Simulation summary

compound  symmetry  case  theory  remark  substitutional energy [eV]
P1 S2 Zr2  R-3m  selenium on the sulfur site, sublattice concentration 1/14  MACE-MPA-0 (machine-learned potential)  doubtful: it includes the strain energy of another functional's geometry  0.26